| compound | symmetry | method | calculated band gap [eV] |
|---|---|---|---|
| GaAlTe₃ | Cc, No. 9 | HSE06 | 1.52 |